We ran vdW-DF-C09 on Mo3VSe4Te4 (#8) and found that its near-Fermi-level density of states (DOS, window half-width ≈ 0.4 eV) is 0.449 states/eV per atom. When Ba3SrSi8 (Cmmm) (+1.6% biaxial strain in the (001) plane, other dimensions held) is calculated with DFT-PBEsol, the near-Fermi-level density of states (DOS, window half-width ≈ 0.4 eV) is 0.523 states/eV per atom, the total energy per atom referenced to zero strain is 4.409 meV per atom and the mean in-plane stress (negative in compression) is 1.722 GPa. When Ga3NPAs (Cm) is calculated with DFT-PBE, the near-Fermi-level density of states (DOS, window half-width ≈ 0.4 eV) is 0.029 states/eV per atom. When W2Mo2BP (P21) (+1.5% uniaxial strain along [100], other dimensions held) is calculated with DFT-PBEsol, the near-Fermi-level density of states (DOS, window half-width ≈ 0.4 eV) is 0.554 states/eV per atom, the total energy per atom referenced to zero strain is 4.438 meV per atom and the σ_uniaxial (tensile > 0) is 6.947 GPa. We ran LAK on CsKNO8Br (#119) (remark: doubtful: the average over energy may be far from the value at the Fermi level itself, and can even change the other way) and found that its near-Fermi-level density of states (DOS, window half-width ≈ 0.4 eV) is 0.634 states/eV per atom. When LiCo2S2O2 (#8) (+0.8% (001) biaxial strain) is calculated with DFT-PBEsol (remark: doubtful), the near-Fermi-level density of states (DOS, window half-width ≈ 0.4 eV) is 0.574 states/eV per atom. When Sr2HfFeO6 (#225) (ferromagnetic) is calculated with DFT-PBE (remark: doubtful), the near-Fermi-level density of states (DOS, window half-width ≈ 0.4 eV) is 0.297 states/eV per atom and the spin polarization near EF is -98.02 %. When Ga3B3N4P2 (P3m1) (at 3 GPa) is calculated with r2SCAN+rVV10, the near-Fermi-level density of states (DOS, window half-width ≈ 0.4 eV) is 0.235 states/eV per atom. When Ti3ZrNb2N6 (#156) is calculated with TPSS, the near-Fermi-level density of states (DOS, window half-width ≈ 0.4 eV) is 0.425 states/eV per atom. When Mn2PCl (#8) is calculated with r2SCAN+rVV10, the near-Fermi-level density of states (DOS, window half-width ≈ 0.4 eV) is 0.417 states/eV per atom and the maximum spin magnetic moment on a single atom is 3.777 μB. When SnMoS4 (#74) (1.5 GPa) is calculated with WC, the near-Fermi-level density of states (DOS, window half-width ≈ 0.4 eV) is 0.487 states/eV per atom. We ran DFT (LDA) on FeNbS4 (#6) and found that its near-Fermi-level density of states (DOS, window half-width ≈ 0.4 eV) is 0.486 states/eV per atom.